Calculated properties

formula  space group  system  experimental value  method  calculated band gap [eV]
PtZrS3Te  P3m1  under biaxial strain of +1% in the (0001) plane, other dimensions fixed  -  HSEsol+SOC  0.56
InAl4P5  Imm2  +6.75% shear strain between [100] and [001]  -  GW (G0W0 from r2SCAN)  1.97
La2Ga2O2Se3S  Pmc21  -  -  GGA-PBEsol  1.60
InGa3P3As  R3m  -  -  rVV10  0.00
rhombohedral Ca3SiO5  R3m  -  -  MS2  3.49
WC-type NbN  -  -  NbN (phase not stated): band gap = 0 eV (a metal, no gap)  SOGGA  0.00
Nb3Ta3Li2O16  C2  -  -  r²SCAN  3.58
VMoB4  Immm  -  -  r²SCAN  0.00